First-principles data

Al3InGa6P10 (space group P1) was studied in DFT-HSE06 (remark: doubtful), where its electron effective mass equals 0.36 electron masses. Within DFT-r2SCAN, the P$_{N}$ defect (site 1 of 4) in NbHfCN (space group P4mm) (12.5% P) is found to have a density of states within about 0.4 eV of the Fermi level of 0.335 states/eV per atom. The neutral Al$_{Sb}$ defect (site 2 of 2) in Al$_{4}$PAsSb$_{2}$ (space group R3m) (32-atom cell, from the pure elements) was studied in SevenNet-0 (machine-learned potential), where its formation energy equals 1.38 eV. Within DFT-HSE06, MoSc$_{2}$O$_{6}$(001) surface (space group P4$_{2}$/mnm) (9.3 Å film) is found to have a computed smallest direct gap of 3.174 eV.